First-principles data

Within HSE06, Fe on Zn's site in Zn3TeSe2 (Cc) (site 4a at 0.03 0.41 0.02) is found to have a transition level above valence band (+1/0) of 0.11 eV and a transition level below conduction band (+1/0) of 2.16 eV.

Within r2SCAN with HSE06 band edges, a Li atom occupying a Sr lattice site in Sr₆CaZr(BO₃)₆ (R3̄, No. 148) (remark: further charges may be stable) is found to have a transition level above valence band (0/-1) of 1.64 eV and a transition level below conduction band (0/-1) of 4.44 eV.

Ba on In's site in Ba3In2P4 (C2/c) was studied in HSE06, where its transition level above valence band (+1/-1) equals 0.70 eV and its transition level below conduction band (+1/-1) equals 1.12 eV.

A La atom occupying a Zr lattice site next to a Ti atom occupying a Zr lattice site in monoclinic zirconia was studied in PBE0 (remark: the host may rearrange around La_Zr–Ti_Zr(+1); the host may rearrange around La_Zr–Ti_Zr(+2)), where its transition level above valence band (+2/+1) equals 0.65 eV.

A C atom occupying an O lattice site in cubic tin dioxide (Pa3̄, No. 205) was studied in HSE06 (remark: further charges may be stable), where its transition level above valence band (+4/+3) equals 2.48 eV, its transition level below conduction band (+4/+3) equals 0.09 eV, its transition level above valence band (+3/+2) equals 2.52 eV, its transition level below conduction band (+3/+2) equals 0.05 eV, its transition level above valence band (+2/+1) equals 2.54 eV and its transition level below conduction band (+2/+1) equals 0.02 eV.

A C atom occupying an As lattice site next to a C atom occupying an As lattice site in B3 aluminum arsenide was studied in HSE06 (remark: at or just beyond a band edge in HSE06), where its transition level above valence band (-1/-2) equals -0.04 eV and its transition level below conduction band (-1/-2) equals 2.13 eV.

Cl on O's site next to Si on Al's site in α-Al2O3 (R-3c) was studied in HSE06 (remark: Cl_O–Si_Al(-2) has rearranged away from the named sites; the host may rearrange around Cl_O–Si_Al(-2)), where its transition level above valence band (-1/-2) equals 7.56 eV and its transition level below conduction band (-1/-2) equals 0.54 eV.

Within DD-RSH-CAM, a Gd atom occupying an Ag lattice site in silver copper aluminum selenide (AgCuAl₂Se₄) (I4̄2m, No. 121) (remark: 4f levels left out) is found to have a transition level above valence band (+2/0) of 1.85 eV and a transition level below conduction band (+2/0) of 0.51 eV.

A N atom occupying an As lattice site next to a S atom occupying an As lattice site in zinc-blende gallium arsenide was studied in r2SCAN (remark: the host may rearrange around N_As–S_As(-1)), where its transition level above valence band (+1/-1) equals 1.04 eV.

Within HSE06, an O vacancy in wolframite-type scandium tantalate (P2/c, No. 13) (Wyckoff position 4g (0.28, 0.39, 0.06)) (remark: further charges may be stable) is found to have a transition level above valence band (+2/+1) of 3.80 eV, a transition level below conduction band (+2/+1) of 2.02 eV, a transition level above valence band (+1/0) of 4.04 eV, a transition level below conduction band (+1/0) of 1.78 eV, a transition level above valence band (0/-1) of 5.23 eV and a transition level below conduction band (0/-1) of 0.59 eV.

Within PBE0, a Ti atom occupying a Hf lattice site in monoclinic hafnium oxide (P2₁/c, No. 14) is found to have a transition level above valence band (+1/0) of 0.69 eV, a transition level above valence band (0/-1) of 4.12 eV and a transition level above valence band (-1/-2) of 5.71 eV.

Within r2SCAN, Sb on Ge's site next to a vacancy of Ge in rutile GeO2 (P42/mnm) (remark: the host may rearrange around Sb_Ge–v_Ge(+3); a lower state of Sb_Ge–v_Ge(+3) may be missing; the host may rearrange around Sb_Ge–v_Ge(+1)) is found to have a transition level above valence band (+3/+1) of -0.40 eV.

Within DD-RSH-CAM, O vacancy in MgCd7O8 (P3m1) (site 1b at 1/3 2/3 0.89) (remark: further charges may be stable) is found to have a transition level above valence band (+2/0) of 1.76 eV and a transition level below conduction band (+2/0) of 0.45 eV.

Within HSE06, a N atom occupying an O lattice site in L-antimony(III) oxyfluoride is found to have a transition level above valence band (+3/+1) of 0.22 eV, a transition level below conduction band (+3/+1) of 3.97 eV, a transition level above valence band (+1/0) of 0.72 eV, a transition level below conduction band (+1/0) of 3.46 eV, a transition level above valence band (0/-1) of 0.77 eV and a transition level below conduction band (0/-1) of 3.42 eV.

A Cd vacancy in ordered Cd₀.₂₅Zn₀.₇₅S (P4̄3m, No. 215) was studied in HSE06 (remark: further charges may be stable), where its transition level above valence band (+4/+2) equals 0.03 eV, its transition level below conduction band (+4/+2) equals 2.91 eV, its transition level above valence band (+2/0) equals 0.70 eV, its transition level below conduction band (+2/0) equals 2.24 eV, its transition level above valence band (0/-2) equals 1.13 eV and its transition level below conduction band (0/-2) equals 1.81 eV.

Within DD-RSH-CAM, a C atom occupying an O lattice site in calcium peroxide (C2/c, No. 15) is found to have a transition level above valence band (+2/0) of 2.66 eV and a transition level below conduction band (+2/0) of 4.91 eV.